First-principles data

According to r2SCAN+rVV10, US2I2 in C2/m, monoclinic has an exfoliation energy of 11.2 meV/Å², an exfoliation energy of 55 meV/atom and an exfoliation energy from a better stacking of 12.2 meV/Å².
At the r2SCAN+rVV10 level, Rb2CuBr3(001) surface in Pnma, orthorhombic (terminated by Rb over Br, from the bulk band edges) shows an electron affinity of 0.77 eV.
According to r²SCAN, a complex of a Hf-on-Ge substitution and a Hf-on-Ge substitution in α-quartz GeO2 has a transition level above valence band (+1/0) of 0.09 eV.
At the HSE06 level, the (1-10) surface of CoC8O4F4·4H2O in P-1 (ending in H over OH, half a plane of O, H and F, from the bulk band edges) shows an electron affinity of 2.89 eV.
According to r2SCAN with HSE06 band edges, Mg on Al's site in Al2(CN2)3 in R-3c (remark: further charges may be stable) has an emission width at 300 K (electron capture at charge 0) of 0.56 eV.
According to r²SCAN, YBiO4(010) surface in C2/c, monoclinic (terminated by 2 O over Y) has a surface energy of 0.99 J/m².
According to r2SCAN+rVV10 with HSE06 band edges, a F-on-Se substitution in SbAsSe3 in Pnma, orthorhombic (site 4c at 0.17 0.25 0.97, in the growth that favours it most) has a formation energy with Fermi level in mid gap of 0.53 eV.
According to r2SCAN+rVV10, BiSb7Te12 in C2/m, monoclinic has a layer thickness between outermost nuclei of 7.46 Å, a layer strain when freed of -0.5 %, a layer spacing in the crystal of 10.35 Å and a shortest contact between layers of 3.82 Å.